Calculated properties

| compound | space group | system | functional | remark | result |
|---|---|---|---|---|---|
| amorphous In-Ga-Zn oxide (In:Ga:Zn = 1:1:4) | - | Zn atom (bonded to 4 O at 1.92 to 2.08 Å), defect-free, quenched sample 5 | r²SCAN with semicore states | such values missed their lab check; a learned potential made the glass | QCC C_Q for Zn-67 27.9 MHz |
| a free-standing (10-10) film of 6 cation layers cut from wurtzite (P63mc) ZnO | - | 2×1 cell, bare, doped with 1 Be for Zn per 34 Å² cell, dopants in the second cation layer | one-shot HSE06 on r²SCAN+rVV10 orbitals and geometries | not checked against measurements | solution energy (taking up wurtzite BeO and giving off wurtzite ZnO) 0.463 eV per Be |
| hexagonal Ti | P63/mmc | 6-atom triangular titanium adislands on the (0001) face, unreconstructed, one layer high on the crystal's own sites, 6×6 cell, one bounded by A steps (square microfacets) and one by B steps (triangular microfacets) | PBEsol | not checked against measurements; includes the corners and the periodic images | E(A-step island) − E(B-step island) 158 meV; A-step minus B-step island energy, normalised by the perimeter length in interatomic spacings 15.2 meV |
| 4H-SiC | - | complex formed by magnesium at the silicon position and vanadium at the silicon position, 4H polytype, charge -1, Cs symmetry, local vibrational mode: the 3rd highest of 5, mostly of atoms other than the defect's Mg, in a phonon gap | r2SCAN | its lab check passed, but had no case like this; the structure may be metastable in r2SCAN | ²⁴Mg → ²⁶Mg isotope shift of the harmonic frequency (defect Mg atom substituted) -1.8 1/cm |
| baddeleyite-type HfO2 | - | complex formed by scandium at the hafnium position and tungsten at the hafnium position, charge 0, spin 1/2, about C1 symmetry, nucleus: O with 1 W at 1.92 Å and 2 Hf at 2.15 to 2.18 Å, 1.92 Å from the atom with the most spin | HSE06 | the sign means little, as η is near 1 | nuclear quadrupole coupling constant of ¹⁷O -2.52 MHz; electric field gradient asymmetry parameter 0.95 |
| F-covered α-cristobalite SiO2(101), 4.9 F per nm² | - | ligand transfer F* + B(CH3)3 → CH3* + BF(CH3)2, which hands CH3 to a top Si atom (originally bonded to 3 O and 1 F), 1.63 nm² cell | HSE06-D3(BJ)//r²SCAN+rVV10 | not checked against measurements | adsorption energy before reaction (negative if bound) -0.32 eV; net reaction energy including product desorption, relative to the separated reactants -0.28 eV; energy of the adsorbed product state with respect to the separated reactants -0.61 eV; E_des(product) 0.33 eV |
| near-interface H interstitial in GeO2/Ge(110) | - | 5.6 Å into the amorphous GeO2 from interface 2, bonded to 1 O at charge +1, bonded to 1 O at charge -1 | HSE06 | one site in one model; its rebonding leaves an atom further out short of a bond; the H stays a proton, with its electrons on the stack's own atoms; this method missed its lab check | ε(+1/-1) − E_VBM, Ge 0.59 eV; CTL (+1/-1) depth below the Ge CBM 0.07 eV; +1/-1 CTL referenced to the VBM of amorphous GeO2 3.90 eV; (+1/-1) charge transition level below the CBM of amorphous GeO2 1.28 eV |
| ZrN | Fm-3m | in biaxial tension in (111), equal strains in the plane, free along its normal | r2SCAN | past the first instability in r2SCAN | strain energy E_s at biaxial strain ε = 20% 931.7 meV atom⁻¹ |
| transition state of the gas-phase protolysis Ru(Me-amd)2(CO)2 + (CH3)2NNH2 → Ru(CH3N(CH3)NH)(Me-amd)(CO)2 + HMe-amd | - | singlet path; HMe-amd: N,N'-dimethylacetamidine, Me-amd: N,N'-dimethylacetamidinate | ωB97X-D3(BJ) | - | interatomic distance R(Ru-N) of the cleaving bond 2.16 angstrom; MBO(Ru–N) for the breaking bond 0.42; interatomic distance R(H-N) of the cleaving bond 1.28 angstrom; MBO(H–N) for the breaking bond 0.57; length of the developing ruthenium–nitrogen bond 2.10 angstrom; Mayer bond order between the bond-forming Ru and N atoms 0.64 |
| thermal ALD of Ni2Si on Ni-terminated δ-Ni2Si(100) (axes b < a < c) from Ni(Me-amd)2, then Si3H8 | - | doses: 10 Pa for 2 s then 100 Pa for 10 s, with 5 s purges, Me-amd: N,N'-dimethylacetamidinate | a mean-field microkinetic model on r²SCAN+rVV10//rev-vdW-DF2 (worse than guessing on published processes) | this model missed its lab check; growth from the precursor alone may be false; the precursor already loosens a ligand as it lands; the model has no sink for the precursor's carbon, so any that stays limits growth; saturation is unsure, as dense layers rebuild the surface; unlimited, CVD-like growth from an endless supply of gas, off the film's composition, with solid Si3N4 favoured | net growth per cycle of nickel at a deposition temperature of 200 °C 15000 atoms/nm²; net growth per cycle of silicon at a deposition temperature of 200 °C 31000 atoms/nm² |
| the reaction HfNCl* → HfCl* + N* on Hf/N-terminated HfN(100) | - | - | RPBE//rev-vdW-DF2 | this method puts whole depositions too far uphill | ΔE_rxn (species adsorbed separately) 2.85 eV |
| α-Al2O3 | - | complex formed by gallium at the aluminum position and germanium at the aluminum position, charge 0, spin 1/2, about C3 symmetry, nucleus: Ge with 6 O at 1.97 to 2.12 Å, part of the defect and with the most spin | DD-PBE0 on HSE06 geometries | this charge is never the stable one | ⁷³Ge quadrupolar coupling constant -13.0 MHz; spin density integrated over the atom's Voronoi cell 0.396 electrons |
| bond-breaking step MoO2F2* → MoOF2* + oxygen adatom on molybdenum (110) with a preadsorbed NH density of 10.7 nm⁻² | - | 1.12 nm² cell | harmonic transition-state theory on optB88-vdW//rev-vdW-DF2 | the same calculation in rev-vdW-DF2 missed its lab check on clean surfaces' barriers; the barrier may be too high, as the path starts above the reactants' lowest state; the saddle has no imaginary mode on a rigid slab; the layer rearranges into a higher form than its reference, and a lower one may exist; the saddle is mainly another motion than the bond's breaking; may be too fast, as any rise to the separated fragments isn't counted | log10 of the unblocked reaction probability per gas-surface encounter at 300 °C (no blocking by the layer) 0.0 |
| diamond cubic Si | Fd-3m | complex formed by zinc at a substitutional site and a copper interstitial, net spin 1 μB at charge 0 and 0 μB at charge -1 | HSE06 | - | ΔQ (0/-1) 1.54 amu^½ Å; largest single-atom relaxation between charge states 0 and -1 0.12 angstrom |
| amorphous Ga-Zn-O with Ga:Zn = 2:1 | - | Ga atom (with a share of the trapped electrons; neighbours O at 1.84, 1.91 and 1.95 Å; nearest metal Ga at 2.52 Å; 1.59 Å from the defect) at an O vacancy (charge 0; the missing O was bonded to 2 Ga and 1 Zn; nearest metals Ga at 1.5 Å, Ga at 1.6 Å, Zn at 2.4 Å, Zn at 3.1 Å and Ga at 3.2 Å) | HSE06 ΔSCF on r²SCAN geometries | not checked against measurements; a learned potential made the glass | Ga 2p XPS binding energy shift vs. the mean over Ga atoms in the defect-free film -0.55 eV |
| amorphous In-Zn oxide (In:Zn = 2:1) | - | O atom (bonded to 3 In and 1 Zn; 2.63 Å from the defect) at an O vacancy with one H 3.7 Å away (charge -1; as H on metal; the missing O was bonded to 1 In and 2 Zn; the metals nearest to the vacant site are Zn at 1.7 Å, In at 1.8 Å, Zn at 1.8 Å, Zn at 3.0 Å and In at 3.4 Å) | LAK on r²SCAN geometries | such values missed their lab check; a learned potential made the glass; it may ionize in a larger cell; metals trap two of the electrons, and in HSE06 such forms are almost never as stable as charge +1 | C_Q (e²qQ/h) of ¹⁷O -2.41 MHz |
| iron ad-atom on a single freestanding sheet of 2H-phase MoSe2 | - | - | r²SCAN+rVV10 | not checked against measurements | E^f[D^0] with bcc Fe as the Fe reservoir 3.21 eV |
| solid Mg(C2H12B2N)2(thf) (C2H12B2N has SMILES [BH3-][N+]([BH3-])(C)C) | - | molecular crystal, space group Cc, 2 formula units per primitive cell | PBE0-D4//rev-vdW-DF2 | the same calculation in rev-vdW-DF2 missed its lab check on differences between like compounds | enthalpy of sublimation at 298 K 99.1 kJ mol⁻¹ |
| amorphous In-Ga-O with In:Ga = 1:1 | - | In atom (bonded to 6 O; 3.67 Å from the defect) at an O vacancy (charge +2; the missing O was bonded to 4 In; nearest metals In at 2.1 Å, In at 2.2 Å, In at 2.2 Å, In at 2.2 Å and Ga at 3.4 Å) | r2SCAN | such values missed their lab check, which had only other elements; a learned potential made the glass | ¹¹⁵In NQCC (C_Q) 200 MHz; quadrupolar asymmetry parameter η_Q 0.48 |
| amorphous Ga-Zn-O with Ga:Zn = 1:1 | - | O atom (bonded to 1 Ga and 3 Zn; to 1 Ga and 2 Zn without the defect; 3.30 Å from the defect) at interstitial H (charge -1; as a hydroxyl; nearest metals Zn at 2.4 Å, Zn at 2.4 Å, Zn at 2.5 Å, Zn at 2.6 Å and Ga at 2.7 Å) | r2SCAN | not checked against measurements; a learned potential made the glass; metals trap two of the electrons; includes a lasting rearrangement of the glass; without the cell's charged background, about 0.2 eV higher per unit of positive charge; with the core hole its sign may differ | initial-state chemical shift of the O 1s binding energy from its mean in the defect-free film -0.47 eV; defect-induced initial-state shift in the O 1s binding energy of the same atom -0.23 eV |
| wurtzite AlN | P63mc | complex formed by carbon at the nitrogen position and yttrium at the aluminum position, charge 0, spin 1/2, about C3v symmetry, nucleus: Al with 4 N at 1.89 to 1.95 Å, 7.15 Å from the atom with the most spin | r²SCAN on HSE06 geometries | - | ²⁷Al nuclear quadrupole coupling constant (NQCC) 3.69 MHz; spin density integrated over the atom's Voronoi cell 0.001 electrons |
| α-quartz GeO2 | P3121 | complex formed by nitrogen at the oxygen position and a hydrogen interstitial, in its lowest form at each charge | HSE06 | not checked against measurements | relaxation volume of the defect with charge 0 4.5 Å³; slope of the defect formation energy versus biaxial strain in the (001) plane (tensile positive) for charge state 0 -16 meV/%; strain sensitivity of the defect formation energy under [100] uniaxial tensile stress, signed minimum over orientations (q = 0) -23 meV/%; strain derivative of the defect formation energy for uniaxial stress along [100] (tensile strain positive), charge state 0, maximum over defect orientations 3 meV/% |
| cubic Y2O3 | - | complex formed by silicon at the yttrium position and a hydrogen interstitial, charge +2, on the Y site with 6 O at 2.25 to 2.33 Å | r2SCAN | such values missed their lab check, which had only other elements | Y 3d binding energy shift from the defect-free crystal in the initial-state approximation, for one atom 2.4 Å from the defect centre (lower value of 2 site types at this distance) 0.68 eV; initial-state Y 3d core-level binding energy shift relative to the pristine crystal for an atom 2.4 Å from the defect center (higher value of 2 inequivalent site types at that distance) 0.77 eV; initial-state chemical shift of the yttrium 3d binding energy for one atom 2.6 Å from the centre of the defect, referenced to the perfect lattice 0.90 eV; initial-state chemical shift of the yttrium 3d binding energy for one atom 4.2 Å from the centre of the defect, referenced to the perfect lattice 0.81 eV; initial-state chemical shift of the yttrium 3d binding energy for one atom 4.6 Å from the centre of the defect, referenced to the perfect lattice 0.44 eV; initial-state chemical shift of the yttrium 3d binding energy for one atom 4.7 Å from the centre of the defect, referenced to the perfect lattice 0.44 eV |
| MoC | P-6m2 | interstitial Si | r2SCAN | not checked against measurements | solution energy of Si relative to bulk Si 4.50 eV |
| bimolecular gas-phase exchange Zr(C2H5)F3 + Zn(C2H5)2 → Zr(C2H5)2F2 + Zn(C2H5)F | - | - | ωB97X-D3(BJ) | - | length of the newly formed Zr–C bond in the first product 2.21 angstrom; Mayer's bond order for the new zirconium-carbon bond in the first-listed product 0.97; net atomic charge of Zr in the first product by Hirshfeld partitioning 0.83 e; r(Zn–F) for the bond formed in the second product 1.76 angstrom; Mayer bond order of the new Zn-F bond in the second product 0.79; q_Hirshfeld(Zn) in product 2 0.56 e |
| antipolar orthorhombic (Pbca) Hf0.5Zr0.5O2 with Sr on 6.25% of the cation sites and compensating vacancies on 3.12% of the O sites | - | clamped to the polar phase's (001) plane at 0% biaxial strain, in its own lowest orientation, one quasi-random Hf15Zr15Sr2O62 cell | r²SCAN+rVV10 | - | Q_Bader(Sr), mean 1.60 e; Q_Bader(Hf), mean 2.72 e; Q_Bader(Zr), mean 2.68 e; Q_Bader(O), mean -1.36 e |
| MgZnO2:Nb (space group Pmc2₁) with Nb substituting 12.5% of Zn, [Nb_Zn] = 2.6×10²¹ cm⁻³ | - | ordered alloy, periodic array of neutral dopants, at the undoped r2SCAN lattice, site symmetry m, no spin-orbit coupling | TASK on r²SCAN geometries | not checked against measurements; the host is distorted throughout the cell; another form is close in energy, and other methods may prefer it | second-lowest majority-spin Nb d conduction-band level, mean energy above the VBM 5.65 eV; onset of the second-lowest majority-spin Nb d-derived conduction-band level above the VBM 5.31 eV; top of the next-to-lowest majority-spin-channel Nb d band inside the conduction band, referenced to the VBM 6.03 eV; occupation of the second-lowest Nb-d state within the conduction band (majority-spin channel) 0.0 %; on-site Nb contribution to the second-lowest majority-channel Nb d state in the conduction band 61 % |
| homogeneous gas-phase protolytic reaction between Pt(NH2)F5 and NH3 producing Pt(NH2)2F4 and HF | - | - | ωB97X-D3(BJ) | - | r(H–F) for the bond formed in the second product 0.93 angstrom; Mayer bond order of the new H-F bond in the second product 0.97 |
| HfZrO4 | Pc | W on Hf's site next to interstitial H, polar orthorhombic phase, Hf and Zr in alternate (001) planes, charge +1, C1 symmetry, atom: the defect's H, with 1 O, 1 W and 1 Zr as neighbours | r2SCAN | - | highest single-atom vibrational wavenumber with all other atoms frozen 3461 1/cm; single-atom vibrational frequency along the axis of intermediate stiffness with all other atoms frozen 986 1/cm; Einstein wavenumber along the softest principal axis (all other atoms fixed) 778 1/cm |
| bare GaN(10-10) | - | surface N atom (bonded to 3 Ga, and to Al of the adsorbate; 0.1 Å above the adsorbate-free surface's top heavy atom) beside intact adsorbed AlMe3, coverage 1.01 per nm² | r²SCAN+rVV10 | partly dissociated, with a bond stretched by over 18%; at best metastable, as a reacted form is lower | shortest N-Ga bond distance 1.88 angstrom; longest N-Ga bond distance 1.99 angstrom; N–Al(ads) bond length 1.89 angstrom |
| an O vacancy near the interface of amorphous Al2O3 on monolayer MoS2 | - | 1.5 Å into the amorphous Al2O3 from interface 1, at a site bonded to 3 Al | r²SCAN+rVV10 | one site in one model; one charge is only metastable; a charge may be bound only by the small cell; the same calculation in HSE06 missed its lab check | CTL (+1/0) referenced to the VBM of single-layer MoS2 1.94 eV |
| hexagonal Os | P63/mmc | freestanding (0001) thin film (t = 1.08 nm), 5 atomic layers, with 7.7 F atoms/nm² adsorbed in an ordered layer on the top face, 300 K, current along [11-20] | PBEsol + non-self-consistent spin-orbit coupling on rescaled r²SCAN geometries | not checked against measurements | ballistic electrical conductance per unit transverse length 14.1 G₀/nm; ballistic electrical conductance divided by cross-section area 1.02 ×10¹⁵ S/m²; ballistic conductance per unit area relative to bulk 0.902; conductivity relative to bulk at the same constant relaxation time 0.603; ballistic conductance ratio G/G_clean (same crystallographic direction) 0.676 |